Relaxed structures from a DFT study of interstitial H near the interface of SiO2 on Si0.5Ge0.5(001) strained to Si

They can include metastable forms and reference structures, such as a clean host or a free molecule. Learned potentials proposed many of the starting structures, and made any amorphous part.

A periodic cell (Ge44H7O69Si89, charge +1), relaxed in r2SCAN:
209
Lattice="10.8886 0 0 0 10.8886 0 0.5626 0.159 30.5215" pbc="T T T"
O 2.861 8.168 0.115
O 8.388 2.663 0.242
Si 4.441 4.153 0.635
Si 1.697 7.097 0.605
Si 3.931 9.329 0.619
Si 1.325 1.313 0.702
Si 7.297 1.547 0.797
Si 9.44 3.791 0.844
Si 7.511 7.374 0.764
Si 9.164 9.116 0.77
Si 2.812 5.391 1.855
Ge 5.621 8.246 1.94
Si 8.313 5.511 1.993
Ge 0.156 8.24 1.99
Si 2.79 10.888 1.982
Ge 5.739 2.812 2.074
Si 8.296 10.83 2.139
Ge 0.095 2.653 2.193
Ge 4.207 1.396 3.349
Ge 4.21 6.771 3.3
Si 1.538 4.099 3.398
Ge 9.711 6.799 3.437
Si 1.498 9.571 3.443
Si 7.035 4.177 3.49
Si 6.879 9.563 3.489
Ge 9.625 1.278 3.581
Si 2.883 8.183 4.744
Si 2.888 2.774 4.789
Ge 5.558 5.448 4.837
Si 8.303 8.2 4.8
Si 8.325 2.777 4.873
Ge 0.175 5.407 4.857
Ge 0.152 10.822 4.944
Ge 5.525 10.91 4.868
Ge 1.554 1.396 6.234
Si 4.194 4.093 6.237
Ge 1.571 6.83 6.217
Ge 6.974 6.835 6.231
Si 4.158 9.518 6.222
Ge 6.956 1.405 6.251
Si 9.67 4.078 6.269
Si 9.611 9.493 6.276
Si 2.869 5.431 7.643
Si 8.3 5.417 7.626
Ge 0.147 8.177 7.646
Ge 5.577 8.223 7.639
Si 2.841 10.861 7.631
Si 8.285 10.874 7.645
Ge 0.162 2.751 7.675
Ge 5.58 2.783 7.662
Ge 4.178 1.365 9.02
Ge 9.648 6.774 9.037
Si 1.508 9.537 9.049
Ge 9.631 1.355 9.067
Si 1.548 4.092 9.059
Si 6.981 4.104 9.063
Ge 4.203 6.816 9.061
Si 6.947 9.557 9.058
Si 8.297 8.177 10.398
Si 2.882 2.751 10.451
Si 8.301 2.76 10.472
Ge 5.599 5.425 10.475
Ge 11.03 5.388 10.457
Si 2.851 8.216 10.451
Ge 11.018 10.848 10.48
Ge 5.549 10.899 10.451
Ge 1.536 6.788 11.843
Si 9.59 9.487 11.822
Ge 1.553 1.364 11.857
Ge 6.913 1.408 11.877
Si 4.218 4.076 11.869
Si 9.657 4.07 11.884
Ge 7.002 6.822 11.871
Si 4.164 9.579 11.857
Ge 10.953 8.12 13.209
Ge 5.582 8.255 13.199
Si 8.213 10.809 13.181
Ge 11.054 2.726 13.267
Si 2.901 5.418 13.251
Si 8.335 5.418 13.286
Si 2.857 10.892 13.323
Ge 5.558 2.795 13.373
Ge 9.591 1.248 14.519
Si 1.579 4.078 14.643
Ge 4.261 6.858 14.614
Si 1.446 9.449 14.555
Si 7.017 4.145 14.741
Si 6.906 9.545 14.68
Ge 4.17 1.394 14.821
Ge 9.637 6.78 14.758
Si 10.925 10.718 15.873
Si 8.356 2.655 15.985
Si 2.792 8.169 15.958
Ge 11.117 5.38 16.089
Ge 5.81 5.71 16.101
Si 8.264 8.238 16.081
Si 3.018 3.001 16.195
Ge 5.607 10.889 16.193
O 1.08 0.88 16.579
Si 10.069 3.605 17.253
Si 4.224 4.606 17.331
Si 1.824 6.575 17.376
Si 3.966 9.591 17.361
Si 9.429 9.749 17.385
Si 7.301 1.163 17.451
Si 0.814 2.01 17.707
O 2.303 2.665 17.695
Ge 6.943 7.163 17.759
O 3.065 5.636 17.899
O 8.405 10.927 17.941
H 3.058 10.53 18.081
O 5.001 3.961 18.611
H 9.644 3.985 18.615
O 1.107 7.199 18.702
O 9.982 8.952 18.722
O 6.793 1.989 18.776
Si 5.332 8.518 18.87
O 0.39 1.217 19.059
Si 6.281 3.394 19.399
Si 10.63 7.637 19.43
O 7.51 4.46 19.481
O 9.592 6.381 19.451
Si 8.004 6.015 19.642
O 5.931 9.806 19.738
O 4.759 7.481 20.025
Si 10.922 1.174 20.616
O 9.313 1.072 20.909
O 5.735 3.123 20.891
O 11.047 8.067 20.941
O 7.765 6.358 21.237
Si 5.619 10.347 21.23
O 0.697 10.717 21.244
O 4.656 0.747 21.323
O 0.595 2.52 21.292
Si 4.555 7.611 21.624
O 3.189 2.832 21.743
Si 4.699 2.292 21.794
Si 10.948 9.369 21.881
O 7.026 10.806 21.88
Si 8.59 0.163 22.035
O 1.562 4.886 21.966
O 3.033 7.187 21.974
O 4.901 9.143 22.054
Si 1.698 3.272 22.181
O 9.365 9.645 22.158
O 5.519 6.626 22.468
Si 7.034 6.113 22.66
Si 2.342 6.009 22.831
O 7.046 4.543 23.119
O 5.306 2.466 23.3
O 0.808 9.117 23.286
O 8.768 0.955 23.459
O 3.499 5.186 23.616
O 1.331 2.836 23.718
O 7.694 6.966 23.877
O 1.387 6.643 23.964
Si 6.258 3.51 24.087
H 1.866 3.239 24.413
Si 0.694 8.012 24.456
O 10.044 7.685 24.733
Si 8.113 1.217 24.881
H 10.326 1.728 24.963
O 7.3 2.585 24.957
Si 3.987 5.136 25.143
O 5.401 4.359 25.158
Si 8.602 7.189 25.192
O 7.402 10.837 25.538
O 9.661 1.618 25.677
O 4.143 6.613 25.764
O 1.363 8.58 25.795
O 2.822 4.257 25.867
O 8.722 5.777 25.999
O 8.031 8.349 26.187
O 5.522 8.879 26.206
H 2.823 10.584 26.304
Si 6.981 9.541 26.482
O 0.873 2.738 26.759
Si 4.623 7.687 26.883
Si 2.175 9.416 26.914
Si 10.277 2.301 27.179
Si 2.183 3.614 27.196
O 9.337 3.568 27.431
Si 9.008 5.189 27.478
O 3.315 8.408 27.513
O 3.249 2.614 27.853
O 5.394 4.168 27.906
O 5.493 6.852 27.975
O 1.13 9.945 28.037
O 7.005 10.145 27.978
O 10.29 5.975 28.098
O 10.247 1.064 28.183
O 5.512 1.452 28.215
O 1.767 4.792 28.193
O 7.684 5.373 28.365
Si 4.71 2.822 28.523
Si 6.088 5.475 28.602
Si 6.218 0.224 29.025
Si 11.038 10.759 29.032
Si 0.633 5.54 29.078
O 9.967 9.758 29.705
O 1.377 6.766 29.806
H 7.789 7.32 29.846
O 5.106 10.227 29.798
O 7.285 0.901 30.013
O 4.569 3.11 30.102
O 10.893 4.46 30.085
O 0.963 0.545 30.227
O 5.78 5.42 30.192
H 2.538 2.432 30.332

A periodic cell (Ge44H7O69Si89, charge +1), relaxed in r2SCAN:
209
Lattice="10.8886 0 0 0 10.8886 0 0.5626 0.159 30.5215" pbc="T T T"
O 2.856 8.16 0.121
O 8.367 2.664 0.245
Si 4.403 4.138 0.644
Si 1.686 7.09 0.598
Si 3.931 9.318 0.62
Si 1.322 1.257 0.706
Si 7.282 1.538 0.783
Si 9.432 3.783 0.837
Si 7.499 7.356 0.764
Si 9.141 9.103 0.756
Si 2.798 5.393 1.865
Ge 5.615 8.233 1.942
Si 8.308 5.499 1.996
Ge 0.139 8.234 1.976
Si 2.809 10.88 1.996
Ge 5.718 2.793 2.063
Si 8.283 10.82 2.127
Ge 0.101 2.642 2.17
Ge 4.202 6.766 3.305
Ge 4.21 1.384 3.366
Si 1.53 4.086 3.396
Ge 9.708 6.791 3.433
Si 1.49 9.56 3.432
Si 7.019 4.163 3.477
Si 6.874 9.554 3.488
Ge 9.621 1.271 3.562
Si 2.873 8.178 4.742
Si 2.882 2.767 4.791
Ge 5.552 5.438 4.833
Si 8.3 8.193 4.797
Si 8.319 2.768 4.859
Ge 0.169 5.398 4.855
Ge 0.145 10.815 4.932
Ge 5.528 10.898 4.876
Ge 1.546 1.386 6.229
Ge 6.959 1.398 6.25
Si 4.19 4.086 6.237
Ge 1.566 6.821 6.216
Ge 6.97 6.826 6.226
Si 4.151 9.51 6.221
Si 9.661 4.069 6.261
Si 9.608 9.488 6.271
Si 2.866 5.425 7.643
Si 8.296 5.41 7.621
Ge 0.145 8.173 7.643
Ge 5.573 8.214 7.635
Si 2.836 10.855 7.629
Si 8.286 10.868 7.644
Ge 0.156 2.744 7.669
Ge 5.58 2.776 7.659
Ge 4.176 1.359 9.016
Ge 9.645 6.769 9.032
Si 1.505 9.532 9.049
Ge 9.63 1.35 9.067
Si 1.544 4.084 9.055
Si 6.98 4.099 9.062
Ge 4.201 6.81 9.061
Si 6.944 9.551 9.052
Si 2.882 2.747 10.446
Si 8.294 8.172 10.393
Ge 5.547 10.893 10.447
Si 8.302 2.758 10.472
Ge 5.598 5.421 10.475
Ge 11.028 5.384 10.453
Si 2.85 8.212 10.451
Ge 11.019 10.846 10.48
Ge 1.536 6.781 11.842
Si 9.589 9.482 11.816
Ge 1.555 1.363 11.857
Ge 6.91 1.405 11.87
Si 4.216 4.072 11.868
Si 9.659 4.069 11.885
Ge 7.003 6.819 11.87
Si 4.164 9.575 11.857
Ge 10.952 8.114 13.203
Ge 5.581 8.248 13.2
Si 8.214 10.808 13.171
Ge 11.064 2.734 13.271
Si 2.902 5.414 13.254
Si 8.337 5.418 13.287
Si 2.858 10.891 13.323
Ge 5.558 2.793 13.369
Ge 9.596 1.249 14.503
Si 1.447 9.442 14.547
Ge 4.261 6.851 14.621
Si 1.585 4.084 14.662
Si 7.017 4.143 14.737
Si 6.908 9.546 14.67
Ge 4.168 1.399 14.822
Ge 9.642 6.778 14.761
Si 10.931 10.721 15.856
Si 8.367 2.657 15.969
Si 2.786 8.164 15.958
Ge 11.121 5.389 16.111
Ge 5.808 5.698 16.109
Si 8.272 8.246 16.071
Si 3.025 3.001 16.216
Ge 5.609 10.889 16.18
O 1.09 0.885 16.553
Si 10.077 3.597 17.253
Si 3.964 9.593 17.345
Si 7.308 1.165 17.425
Si 4.226 4.607 17.363
Si 1.826 6.589 17.408
Si 9.436 9.762 17.372
Si 0.815 1.995 17.7
O 2.305 2.65 17.711
Ge 6.95 7.17 17.742
O 3.067 5.643 17.924
O 8.409 10.934 17.929
H 3.063 10.529 18.076
H 9.656 3.967 18.618
O 6.803 2.004 18.743
O 5.005 3.979 18.658
O 1.129 7.232 18.741
O 9.992 8.973 18.71
Si 5.332 8.517 18.845
O 0.37 1.174 19.031
Si 6.322 3.408 19.384
O 7.546 4.478 19.442
O 9.613 6.407 19.447
Si 10.638 7.676 19.445
Si 8.027 6.033 19.617
O 5.938 9.812 19.692
O 4.764 7.495 20.018
Si 10.982 1.206 20.608
O 5.859 3.113 20.903
O 9.384 1.171 20.973
O 10.991 8.132 20.966
O 0.742 2.563 21.17
O 7.783 6.353 21.222
Si 5.668 10.36 21.185
O 4.69 0.754 21.29
O 0.741 10.75 21.256
Si 4.581 7.642 21.617
O 3.313 2.921 21.691
Si 4.777 2.292 21.755
O 7.082 10.838 21.78
O 1.634 4.935 21.902
Si 10.965 9.431 21.922
O 3.059 7.251 21.998
O 4.973 9.163 22.039
Si 8.61 0.275 22.075
Si 1.798 3.319 22.111
O 9.414 9.782 22.285
O 5.536 6.636 22.453
Si 7.056 6.149 22.644
Si 2.361 6.05 22.817
O 7.057 4.574 23.147
O 5.396 2.422 23.287
O 0.846 9.125 23.303
O 8.598 1.124 23.474
O 1.437 2.849 23.616
O 3.515 5.227 23.617
O 1.38 6.646 23.948
O 7.721 6.993 23.855
Si 6.195 3.573 24.047
H 1.884 3.262 24.362
Si 0.707 8.019 24.468
O 10.056 7.697 24.759
Si 8.174 1.131 24.995
O 7.268 2.65 25.102
O 5.353 4.35 25.162
Si 3.921 5.135 25.163
Si 8.603 7.217 25.192
O 7.216 10.807 25.423
O 2.762 4.225 25.832
O 4.082 6.583 25.828
O 1.383 8.561 25.813
H 7.479 3.131 25.925
O 9.401 1.43 25.965
O 8.68 5.798 26
O 8 8.382 26.157
O 5.467 8.832 26.218
H 2.828 10.574 26.338
Si 6.908 9.54 26.443
O 0.783 2.733 26.714
Si 4.572 7.667 26.935
Si 2.156 9.42 26.945
Si 10.192 2.233 27.15
Si 2.095 3.576 27.157
O 9.268 3.571 27.371
Si 8.998 5.194 27.477
O 3.28 8.403 27.571
O 3.202 2.61 27.813
O 5.386 4.147 27.907
O 6.965 10.184 27.923
O 5.457 6.836 28.014
O 1.096 9.959 28.043
O 10.275 5.98 28.091
O 5.461 1.461 28.225
O 1.732 4.773 28.161
O 10.336 1.171 28.352
O 7.662 5.374 28.355
Si 4.641 2.824 28.521
Si 6.07 5.459 28.619
Si 6.192 0.229 29.011
Si 0.622 5.529 29.064
Si 11.029 10.759 29.079
O 9.922 9.747 29.689
O 1.385 6.745 29.793
H 7.765 7.298 29.85
O 5.105 10.211 29.793
O 7.269 0.907 29.987
O 4.474 3.133 30.094
O 10.868 4.463 30.074
H 2.461 2.32 30.232
O 5.776 5.386 30.208
O 0.97 0.363 30.36

A periodic cell (Ge44H7O69Si89, net moment 1 μB), relaxed in r2SCAN:
209
Lattice="10.8886 0 0 0 10.8886 0 0.5626 0.159 30.5215" pbc="T T T"
O 2.864 8.153 0.139
O 8.378 2.662 0.256
Si 4.395 4.142 0.635
Si 1.691 7.079 0.591
Si 3.935 9.315 0.629
Si 1.317 1.235 0.711
Si 9.138 9.099 0.748
Si 7.282 1.537 0.766
Si 9.447 3.778 0.843
Si 7.5 7.344 0.762
Si 2.798 5.39 1.873
Ge 5.62 8.224 1.945
Si 8.311 5.491 1.998
Ge 0.138 8.226 1.966
Si 2.811 10.873 2.006
Ge 5.719 2.795 2.051
Si 8.278 10.816 2.12
Ge 0.105 2.629 2.179
Ge 4.205 6.76 3.309
Ge 4.217 1.383 3.362
Si 1.532 4.079 3.4
Ge 9.712 6.787 3.431
Si 1.489 9.548 3.433
Si 7.02 4.155 3.476
Si 6.878 9.548 3.487
Ge 9.62 1.26 3.562
Si 2.876 8.171 4.746
Si 2.888 2.761 4.793
Ge 5.556 5.43 4.835
Si 8.306 8.188 4.798
Si 8.321 2.76 4.858
Ge 0.171 5.392 4.856
Ge 0.145 10.805 4.933
Ge 5.531 10.894 4.874
Ge 1.549 1.379 6.229
Si 4.195 4.08 6.241
Ge 1.569 6.813 6.218
Ge 6.974 6.82 6.226
Si 4.155 9.506 6.222
Ge 6.963 1.391 6.251
Si 9.664 4.063 6.262
Si 9.611 9.481 6.276
Si 2.87 5.419 7.646
Si 8.301 5.405 7.624
Ge 0.15 8.166 7.646
Ge 5.577 8.21 7.637
Si 2.84 10.85 7.631
Si 8.29 10.863 7.648
Ge 0.161 2.74 7.67
Ge 5.585 2.77 7.662
Ge 4.181 1.354 9.02
Ge 9.65 6.763 9.036
Ge 9.635 1.346 9.07
Si 1.548 4.079 9.059
Si 6.985 4.093 9.065
Ge 4.205 6.806 9.064
Si 1.511 9.526 9.052
Si 6.949 9.546 9.057
Si 8.301 8.168 10.399
Si 2.889 2.743 10.451
Si 8.307 2.753 10.476
Ge 5.605 5.417 10.477
Ge 11.034 5.38 10.459
Si 2.856 8.207 10.456
Ge 11.025 10.841 10.482
Ge 5.553 10.89 10.453
Si 9.597 9.479 11.822
Ge 1.563 1.356 11.859
Ge 6.915 1.402 11.88
Si 4.223 4.07 11.873
Si 9.665 4.064 11.889
Ge 1.541 6.779 11.85
Ge 7.009 6.814 11.874
Si 4.171 9.57 11.862
Ge 10.96 8.115 13.215
Ge 5.588 8.245 13.206
Si 8.221 10.803 13.179
Ge 11.072 2.726 13.271
Si 2.912 5.412 13.26
Si 8.344 5.415 13.292
Si 2.867 10.887 13.328
Ge 5.563 2.793 13.379
Ge 9.606 1.245 14.508
Ge 4.272 6.848 14.63
Si 1.46 9.441 14.56
Si 1.595 4.075 14.659
Si 7.023 4.147 14.749
Si 6.917 9.538 14.679
Ge 4.175 1.393 14.83
Ge 9.645 6.777 14.767
Si 10.938 10.718 15.866
Si 8.377 2.656 15.971
Si 2.806 8.166 15.972
Ge 11.132 5.383 16.099
Ge 5.82 5.709 16.127
Si 8.27 8.235 16.086
Si 3.027 2.993 16.224
Ge 5.619 10.885 16.186
O 1.086 0.886 16.572
Si 10.084 3.603 17.252
Si 7.321 1.163 17.427
Si 4.239 4.598 17.364
Si 1.836 6.577 17.399
Si 3.979 9.598 17.367
Si 9.444 9.75 17.377
Si 0.81 1.997 17.721
O 2.303 2.65 17.715
Ge 6.951 7.182 17.781
O 3.074 5.631 17.916
O 8.417 10.926 17.921
H 3.063 10.549 18.056
O 5.023 3.968 18.646
H 9.657 3.992 18.608
O 6.819 2.006 18.734
O 1.123 7.207 18.721
O 10.006 8.958 18.703
Si 5.345 8.552 18.897
O 11.23 1.192 19.045
Si 6.336 3.403 19.393
O 7.559 4.477 19.424
O 9.61 6.409 19.472
Si 10.65 7.665 19.452
Si 8.026 6.028 19.659
O 5.946 9.847 19.736
O 4.769 7.524 20.049
Si 10.943 1.229 20.632
O 5.874 3.109 20.898
O 11.059 8.13 20.947
O 9.352 1.175 20.995
O 0.692 2.601 21.168
O 7.76 6.331 21.247
Si 5.654 10.409 21.233
O 4.664 0.793 21.295
O 0.721 10.771 21.258
O 3.281 2.981 21.509
Si 4.735 2.348 21.747
Si 4.578 7.669 21.657
O 7.056 10.894 21.849
O 1.602 4.967 21.911
Si 10.95 9.433 21.899
O 3.053 7.27 22.011
Si 8.612 0.253 22.119
Si 1.803 3.347 22.064
O 4.948 9.2 22.062
O 9.369 9.711 22.148
O 5.537 6.674 22.484
Si 7.035 6.112 22.686
Si 2.344 6.071 22.833
O 7.009 4.552 23.143
O 5.224 2.531 23.283
O 0.799 9.156 23.3
O 8.756 0.971 23.552
O 1.553 2.811 23.566
O 3.49 5.241 23.621
O 1.355 6.684 23.948
O 7.727 6.965 23.878
H 10.004 4.075 24
Si 6.225 3.504 24.111
H 1.996 3.228 24.312
Si 0.681 8.053 24.472
O 10.037 7.735 24.783
Si 8.11 1.21 25.006
O 7.226 2.565 24.961
O 5.363 4.372 25.174
Si 3.938 5.119 25.159
Si 8.595 7.215 25.221
O 7.205 10.803 25.423
O 2.768 4.199 25.818
O 4.05 6.575 25.835
O 1.382 8.607 25.801
O 9.341 1.433 26.03
O 8.722 5.811 26.036
O 7.967 8.366 26.182
O 5.448 8.833 26.205
Si 6.894 9.557 26.421
H 2.832 10.603 26.37
O 0.783 2.678 26.665
Si 4.561 7.667 26.919
Si 2.16 9.435 26.949
Si 2.057 3.56 27.12
Si 10.178 2.231 27.15
O 9.384 3.608 27.497
Si 8.988 5.186 27.507
O 3.274 8.407 27.57
O 3.146 2.617 27.849
O 5.307 4.166 27.926
O 6.928 10.175 27.925
O 5.44 6.846 28.018
O 1.647 4.774 28.093
O 1.106 9.947 28.07
O 10.207 6.034 28.194
O 5.41 1.462 28.255
O 10.371 1.185 28.381
O 7.627 5.349 28.358
Si 4.596 2.83 28.527
Si 6.04 5.458 28.605
Si 6.176 0.235 29
Si 0.601 5.533 29.059
Si 11.031 10.761 29.083
O 9.915 9.745 29.691
O 1.419 6.726 29.783
O 5.107 10.219 29.821
H 7.76 7.276 29.853
O 7.263 0.913 29.979
O 4.446 3.13 30.114
O 10.923 4.47 30.125
H 2.447 2.29 30.228
O 5.756 5.395 30.208
O 0.958 0.324 30.4

A periodic cell (Ge44H7O69Si89, net moment 1 μB), relaxed in r2SCAN:
209
Lattice="10.8886 0 0 0 10.8886 0 0.5626 0.159 30.5215" pbc="T T T"
O 2.862 8.179 0.158
O 8.412 2.656 0.281
Si 4.42 4.186 0.565
Si 1.689 7.092 0.561
Si 3.947 9.329 0.62
Si 1.315 1.197 0.676
Si 7.295 1.546 0.736
Si 7.495 7.31 0.73
Si 9.132 9.063 0.736
Si 9.477 3.791 0.809
Si 2.825 5.412 1.855
Ge 5.635 8.218 1.929
Ge 5.714 2.808 2.015
Si 8.319 5.483 1.993
Ge 0.137 8.221 1.974
Si 2.819 10.878 2.01
Si 8.289 10.811 2.102
Ge 0.137 2.631 2.15
Ge 4.231 1.397 3.343
Ge 4.211 6.775 3.296
Si 1.556 4.083 3.368
Si 7.019 4.149 3.449
Ge 9.716 6.78 3.425
Si 1.494 9.548 3.42
Ge 9.639 1.268 3.524
Si 6.891 9.546 3.467
Si 2.899 2.769 4.788
Si 8.329 2.759 4.847
Ge 0.188 5.387 4.843
Ge 5.566 5.439 4.826
Si 2.884 8.177 4.753
Si 8.314 8.189 4.798
Ge 0.149 10.811 4.927
Ge 5.543 10.899 4.859
Ge 1.555 1.384 6.215
Ge 6.972 1.39 6.238
Si 4.204 4.091 6.229
Si 9.673 4.066 6.246
Ge 1.574 6.812 6.21
Ge 6.979 6.824 6.22
Si 4.166 9.52 6.213
Si 9.618 9.489 6.269
Si 8.312 5.411 7.624
Ge 0.158 8.17 7.646
Ge 5.581 8.217 7.639
Si 2.849 10.86 7.634
Ge 0.165 2.743 7.67
Ge 5.595 2.776 7.657
Si 2.879 5.426 7.652
Si 8.297 10.87 7.654
Ge 4.188 1.369 9.017
Ge 9.654 6.774 9.035
Si 1.518 9.534 9.048
Ge 9.64 1.355 9.071
Si 1.552 4.086 9.056
Si 6.992 4.101 9.059
Ge 4.209 6.817 9.065
Si 6.953 9.553 9.056
Si 8.303 8.176 10.407
Si 2.893 2.753 10.459
Si 8.31 2.764 10.484
Ge 5.612 5.428 10.482
Ge 11.04 5.392 10.464
Si 2.858 8.216 10.467
Ge 11.033 10.849 10.488
Ge 5.558 10.902 10.458
Si 9.601 9.489 11.826
Ge 1.566 1.368 11.864
Ge 6.917 1.416 11.884
Si 4.226 4.084 11.876
Si 9.667 4.078 11.893
Ge 1.542 6.788 11.858
Ge 7.011 6.825 11.881
Si 4.173 9.584 11.865
Ge 10.959 8.123 13.229
Ge 5.589 8.258 13.216
Si 8.226 10.819 13.183
Ge 11.074 2.739 13.281
Si 2.913 5.422 13.272
Si 8.347 5.428 13.305
Si 2.869 10.901 13.338
Ge 5.567 2.81 13.389
Ge 9.607 1.261 14.517
Ge 4.268 6.863 14.636
Si 1.459 9.456 14.567
Si 1.592 4.087 14.675
Si 6.923 9.557 14.681
Ge 4.175 1.413 14.835
Si 7.025 4.164 14.762
Ge 9.644 6.787 14.786
Si 10.936 10.733 15.879
Si 8.386 2.674 15.985
Si 2.802 8.181 15.979
Ge 11.13 5.39 16.124
Ge 5.816 5.729 16.135
Si 8.266 8.254 16.098
Si 3.019 3.002 16.244
Ge 5.625 10.907 16.184
O 1.081 0.903 16.582
Si 10.092 3.604 17.284
Si 7.321 1.184 17.438
Si 4.234 4.614 17.374
Si 1.831 6.6 17.42
Si 3.975 9.632 17.354
Si 9.445 9.765 17.394
O 2.305 2.651 17.733
Si 0.813 1.987 17.762
Ge 6.936 7.212 17.783
O 3.07 5.649 17.919
O 8.416 10.944 17.923
H 3.054 10.593 18.022
O 5.025 3.984 18.643
H 9.655 4.004 18.631
O 6.822 2.034 18.733
O 1.122 7.236 18.735
O 10.009 8.98 18.714
Si 5.329 8.594 18.892
O 0.351 1.159 19.072
Si 6.345 3.436 19.396
O 7.564 4.513 19.389
O 9.605 6.432 19.451
Si 10.647 7.687 19.477
Si 8.021 6.063 19.653
O 5.942 9.884 19.718
O 4.714 7.574 20.017
Si 10.967 1.21 20.674
O 5.901 3.165 20.901
O 9.376 1.18 21.037
O 11.038 8.136 20.973
O 0.751 2.583 21.156
O 7.732 6.39 21.217
Si 5.653 10.447 21.225
O 4.693 0.85 21.274
O 0.728 10.749 21.311
O 3.32 3.021 21.543
Si 4.528 7.718 21.632
Si 4.777 2.393 21.768
O 7.063 10.897 21.835
O 1.606 4.971 21.903
O 3.013 7.293 21.986
O 4.895 9.252 22.024
Si 10.935 9.42 21.962
Si 1.826 3.357 22.08
Si 8.609 0.265 22.158
O 9.357 9.719 22.181
O 5.505 6.734 22.435
Si 7.013 6.222 22.678
Si 2.347 6.077 22.829
O 6.986 4.674 23.158
O 5.314 2.554 23.283
O 0.745 9.114 23.371
O 8.722 0.98 23.587
O 1.555 2.815 23.57
O 3.511 5.26 23.6
O 7.695 7.15 23.8
O 1.379 6.665 23.962
Si 6.254 3.588 24.123
H 1.92 3.268 24.339
Si 0.648 7.983 24.534
O 10.035 7.569 24.833
Si 8.088 1.304 25.037
O 7.332 2.73 24.951
O 5.318 4.357 25.188
Si 3.908 5.126 25.157
Si 8.495 7.332 25.216
O 7.013 0.14 25.441
O 2.702 4.234 25.791
O 4.063 6.582 25.826
O 1.358 8.535 25.863
O 8.06 8.706 25.981
O 9.316 1.417 26.073
H 10.156 4.909 26.218
O 8.23 6.081 26.164
O 5.483 8.834 26.17
Si 6.856 9.694 26.359
H 2.809 10.548 26.357
O 0.737 2.67 26.718
Si 4.631 7.65 26.906
Si 2.187 9.369 26.97
Si 1.99 3.603 27.108
Si 10.132 2.215 27.231
Si 9.115 5.137 27.294
O 3.344 8.386 27.578
O 3.117 2.68 27.825
O 9.291 3.468 27.765
O 5.315 4.185 27.909
O 6.891 10.225 27.904
O 5.535 6.838 27.982
O 1.618 4.826 28.083
O 1.188 9.867 28.151
O 5.357 1.493 28.28
O 10.131 6.095 28.287
O 10.403 1.085 28.391
O 7.731 5.236 28.356
Si 4.564 2.885 28.497
Si 6.177 5.436 28.538
Si 6.155 0.275 28.981
Si 0.556 5.586 29.032
Si 11.059 10.686 29.092
O 9.931 9.667 29.689
O 1.42 6.765 29.773
H 7.78 7.227 29.822
O 5.115 10.246 29.836
O 7.258 0.93 29.967
H 2.442 2.195 30.144
O 4.39 3.184 30.097
O 11.008 4.512 30.174
O 5.814 5.404 30.165
O 0.927 0.25 30.463
